Computed values

crystal & system & method & remark & result \\
\hline
the aqueous cleavage of the Si-Si bond of Si(OH)-Si at a corner of a ten-atom cage cut from silicon and capped with H, as on a (111) face (a cluster model of silicon) by water & 3 further explicit waters, in pure water, associative path & r²SCAN-D4/SMD//B3LYP-D4 & this method missed its lab check; in ωB97M-V/SMD it lies below a neighboring minimum, so is no barrier from that side; the vibrations don't confirm a saddle & G$_{rel}$ of the second TS (Si–Si bond rupture, 25 °C, zero at the isolated reactants) 96.9 kJ/mol \\
aqueous cleavage of the Sn-O bond of Sn(OH)3-OZn(OH)(H2O)2 (a cluster model of an oxide of In, Ga, Zn or Sn, such as IGZO or ITO) by H3PO4 & 3 additional explicit H₂O, etchant at 1 mol L⁻¹, path starting with binding of the new group at the metal center & PBE0-D3(BJ)/SMD//B3LYP-D4 & this method missed its lab check; in ωB97M-V/SMD it lies below a neighboring minimum, so is no barrier from that side; includes the metal's uptake of water; the metal may hold too few waters; forms with a further bridge, which can be much lower, were left out & Gibbs free energy change from the isolated reactants to the second transition state (hydrogen transfer) at 25 °C -113.5 kJ/mol \\
reaction of HBr with Ge(OH)$_{3}$–OGe(OH)$_{3}$ (model compound for GeO$_{2}$) that cleaves the Ge–O linkage in aqueous solution & 3 extra explicit H2O, [preassociated etchant] = 1 M, associative mechanism & PBE0-D3(BJ)/SMD//B3LYP-D4 & this method missed its lab check; in ωB97M-V/SMD it lies below a neighboring minimum, so is no barrier from that side & Gibbs free energy change from the isolated reactants to the second transition state (hydrogen transfer) at 25 °C 18.8 kJ/mol \\
the aqueous cleavage of the Si-N bond of Si(NHSiH3)(NH2)2-NHSiH3 (a cluster model of silicon nitride) by F⁻ & 3 further explicit waters, etchant at 1 mol/L, associative path & LC-ωPBE-D3(BJ)/SMD//B3LYP-D4 & this method missed its lab check; in ωB97M-V/SMD it lies below a neighboring minimum, so is no barrier from that side & Gibbs free energy change from the isolated reactants to the second transition state (hydrogen transfer) at 25 °C 74.1 kJ/mol \\
rupture of the silicon–oxygen bond of the low-k organosilicate model compound Si(CH$_{3}$)(OH)$_{2}$-OH by H$_{3}$PO$_{4}$ in an aqueous medium & 3 extra explicit H2O, [etchant] = 1 M, associative pathway & LC-ωPBE-D3(BJ)/SMD//B3LYP-D4 & this method missed its lab check; in ωB97M-V/SMD it lies below a neighboring minimum, so is no barrier from that side & Gibbs energy of the Si–O cleavage transition state (TS2) at 25 °C measured from the reactants at infinite separation 61.0 kJ/mol \\
oxidative attack of the aqueous HO$_{2}$⁻ ion on the Ge–Si bond of Ge(OSiH$_{3}$)$_{2}$(SiH$_{3}$)-SiH$_{3}$ (a model cluster for SiGe covered by its native oxide) & 3 more waters included explicitly, 1 mol dm⁻³ etchant, oxidation proceeds stepwise & r²SCAN-D4/SMD//B3LYP-D4 & this method missed its lab check; no saddle was found, so a constrained structure stands in for it & Gibbs energy of the Ge–Si cleavage transition state (TS2) at 25 °C measured from the reactants at infinite separation -1.3 kJ/mol \\
the aqueous cleavage of the Si-O bond of Si(CH3)(OH)2-OSiH3 (a cluster model of a low-k organosilicate) by HF with acetic acid & 3 further explicit waters, etchant at 1 mol/L, its parts already together, associative path & ωB97M-V/C-PCM//B3LYP-D4 & this method missed its lab check; in ωB97M-V/SMD it lies below a neighboring minimum, so is no barrier from that side & Gibbs free energy change from the isolated reactants to the second transition state (hydrogen transfer) at 25 °C 51.9 kJ/mol \\
breaking of the V-O bond in a cluster model of V$_{2}$O$_{5}$, VO(OH)$_{2}$-OVO(OH)$_{2}$, on reaction with F⁻ in the aqueous phase & 3 additional explicit H₂O, etchant at 1 mol L⁻¹, path starting with binding of the new group at the metal center & LC-ωPBE-D3(BJ)/SMD//B3LYP-D4 & this method missed its lab check; in ωB97M-V/SMD it lies below a neighboring minimum, so is no barrier from that side; includes the metal's uptake of water; the metal may hold too few waters; forms with a further bridge, which can be much lower, were left out & G$_{rel}$ of the 2nd TS (2 H transfers, T = 25 °C, zero at isolated reactants) 1.7 kJ/mol \\
wet-etch step in which aqueous HF$_{2}$⁻ breaks the Si-Ge bond of the SiGe cluster model SiH$_{3}$-GeH$_{3}$ & 3 extra explicit H2O, [etchant] = 1 M, associative pathway & LC-ωPBE-D3(BJ)/SMD//B3LYP-D4 & this method missed its lab check; no saddle was found, so a constrained structure stands in for it & Gibbs energy of the Si–Ge cleavage transition state (TS2) at 25 °C measured from the reactants at infinite separation 92.6 kJ/mol \\
aqueous cleavage of the Ge-Si bond of GeH-Si at a corner of a ten-atom cage cut from silicon and capped with H, as on a (111) face, with Si elsewhere (a cluster model of SiGe) by water & 3 additional explicit water molecules, pure water, direct pathway without an adduct & ωB97M-V/SMD//B3LYP-D4 & this method missed its lab check; in ωB97M-V/SMD it lies below a neighboring minimum, so is no barrier from that side & Gibbs free energy change from the isolated reactants to the second transition state (hydrogen transfer) at 25 °C 169.5 kJ/mol \\
H$_{3}$O⁺-mediated Si–N hydrolysis in the SiN_x cluster model Si(NH$_{2}$)$_{2}$F-NHSiH$_{3}$ in aqueous acid & 6 extra explicit H2O, [etchant] = 1 M, associative pathway & ωB97M-V/C-PCM//B3LYP-D4 & this method missed its lab check; in ωB97M-V/SMD it lies below a neighboring minimum, so is no barrier from that side & G$_{rel}$ of the 2nd TS (2 H transfers, T = 25 °C, zero at isolated reactants) -14.7 kJ/mol; Gibbs energy change from the isolated reactants to the fifth transition state (H transfer) at 25 °C -39.6 kJ/mol \\
wet-etch step in which aqueous OH⁻ breaks the Si-N bond of the SiCN cluster model Si(NH$_{2}$)$_{3}$-NHCH$_{3}$ & 3 extra explicit H2O, [etchant] = 1 M, associative pathway & r²SCAN-D4/SMD//B3LYP-D4 & this method missed its lab check; in ωB97M-V/SMD it lies below a neighboring minimum, so is no barrier from that side & Gibbs free energy change from the isolated reactants to the second transition state (hydrogen transfer) at 25 °C 30.5 kJ/mol; TS3 free energy vs. free reactants (Si-N bond rupture, 25 °C) 16.6 kJ/mol \\
the aqueous cleavage of the Ga-P bond of Ga(OH)2(H2O)-PH2 (a cluster model of GaP) by water (helped by NH3) & 3 further explicit waters, etchant at 1 mol/L, hydrolysis & PBE0-D3(BJ)/SMD//B3LYP-D4 & this method missed its lab check; in ωB97M-V/SMD it lies below a neighboring minimum, so is no barrier from that side; includes the metal's uptake of water; the metal may hold too few waters & ΔG(separated reactants → TS2) for Ga–P bond cleavage with transfer of hydrogen at 25 °C 7.1 kJ/mol \\
cleavage of the Si-N bond in SiF$_{3}$-NHSiH$_{3}$ (Si3N4 cluster model) by aqueous F⁻ in the presence of NH$_{4}$⁺ & 3 extra explicit H2O, [preassociated etchant] = 1 M, associative mechanism & ωB97M-V/C-PCM//B3LYP-D4 & this method missed its lab check; in ωB97M-V/SMD it lies below a neighboring minimum, so is no barrier from that side & ΔG of TS2 vs. separated reactants (Si–O formation, 25 °C) 3.2 kJ/mol; relative Gibbs energy of TS4 (2 H transfers, 25 °C, separated reactants taken as zero) -29.7 kJ/mol \\
aqueous cleavage of the Ge-O bond of GeH2(GeH3)-OH (a cluster model of germanium) by HF with H3O⁺ & 3 extra explicit H2O, [preassociated etchant] = 1 M, associative mechanism & LC-ωPBE-D3(BJ)/SMD//B3LYP-D4 & this method missed its lab check; no saddle was found, so a constrained structure stands in for it & Gibbs energy of the Ge–O cleavage transition state (TS2) at 25 °C measured from the reactants at infinite separation 14.3 kJ/mol \\
aqueous cleavage of the Ge-N bond of Ge(OH)3-NHGeH3 (a cluster model of germanium oxynitride) by acid hydrolysis with H3O⁺ & 3 extra explicit H2O, [etchant] = 1 M, associative pathway & PBE0-D3(BJ)/SMD//B3LYP-D4 & this method missed its lab check; in ωB97M-V/SMD it lies below a neighboring minimum, so is no barrier from that side & Gibbs free energy change from the isolated reactants to the second transition state (hydrogen transfer) at 25 °C -4.4 kJ/mol \\